## tetragonal hafnium tetrafluoride
r2SCAN results
bulk modulus B: 114 GPa